{"compound": "NbGa2", "space_group": "P6222", "method": "PBE", "atomic volume [Å3/atom]": 17.0}